Simulation summary

We ran r²SCAN+rVV10 on a P4̄m2 AlInP₂(100) [zincblende (110)]/I4/mmm Ba₂ZrO₄(001) stack and found that its interface separation energy is 0.808 J/m^2, its closest atomic contact across the interface is 1.73 Å and its dipole potential step across the interface is 2.64 eV.